triclinic ZnLiI₇ [P1, triclinic] by r²SCAN with spin-orbit coupling -> valley splitting at the valence band maximum (r2SCAN) 0.000 meV
Cd2TlAsTe [P3m1] by r²SCAN with spin-orbit coupling -> valley splitting at the valence band maximum (r2SCAN) 0.000 meV
triclinic ordered ReSe₀.₇₅S₁.₂₅ [P1, triclinic] by r²SCAN with spin-orbit coupling -> valley splitting at the valence band maximum (r2SCAN) 36 meV
rhombohedral PbTeI₆ [R3, rhombohedral] by r²SCAN with spin-orbit coupling -> valley splitting at the valence band maximum (r2SCAN) 132 meV
PbHg2SeS2 [P1] by r²SCAN with spin-orbit coupling -> valley splitting at the valence band maximum (r2SCAN) 49 meV
AgInTe2 [P-4m2] by r²SCAN with spin-orbit coupling -> valley splitting at the valence band maximum (r2SCAN) 0.000 meV
rhombohedral SnPbRb₂H₂ [R3m, rhombohedral] by r²SCAN with spin-orbit coupling -> valley splitting at the valence band maximum (r2SCAN) 0.000 meV
trigonal SnGaBaH [P-3m1, trigonal] by r²SCAN with spin-orbit coupling -> valley splitting at the valence band maximum (r2SCAN) 0.000 meV
tetragonal ordered KNa₁.₅Li₀.₅Sb [P-4m2, tetragonal] by r²SCAN with spin-orbit coupling -> valley splitting at the valence band maximum (r2SCAN) 0.000 meV
orthorhombic Li₂GePo₃ [Cmc2₁, orthorhombic] by r²SCAN with spin-orbit coupling -> valley splitting at the valence band maximum (r2SCAN) 0.000 meV
PbZn11P4I12 [Pm] by r²SCAN with spin-orbit coupling -> valley splitting at the valence band maximum (r2SCAN) 0.000 meV
tetragonal InTlK₂Te₄ [I-42m, tetragonal] by r²SCAN with spin-orbit coupling -> valley splitting at the valence band maximum (r2SCAN) 0.000 meV
trigonal LaPbNaI₃Br₃ [P3, trigonal] by r²SCAN with spin-orbit coupling -> valley splitting at the valence band maximum (r2SCAN) 0.000 meV
trigonal Pd₂RbSe₃ [P-3m1, trigonal] by r²SCAN with spin-orbit coupling -> valley splitting at the valence band maximum (r2SCAN) 0.000 meV
trigonal InBi₂PSe₃ [P3m1, trigonal] by r²SCAN with spin-orbit coupling -> valley splitting at the valence band maximum (r2SCAN) 0.000 meV
trigonal Bi₃Te₂Cl₅ [P3, trigonal] by r²SCAN with spin-orbit coupling -> valley splitting at the valence band maximum (r2SCAN) 0.000 meV